Simulation summary

At the HSE06 ΔSCF on r²SCAN+rVV10 geometries level, a surface Hf atom (bonded to 3 O and 4 F, and to O of the adsorbate; 2.1 Å below the adsorbate-free surface's top heavy atom) beside intact adsorbed H2O on fluorinated m-HfO₂(1̄11) at a coverage of 18.3 F atoms nm⁻² (coverage 0.76 per nm²) (remark: its lab check passed, but had no case like this; the surface is metastable, as it has a lower form; a bond of the surface opens; less sure for a transition metal in a compound) shows a Hf 4f7/2 binding energy shift relative to the substrate peak of 1.13 eV.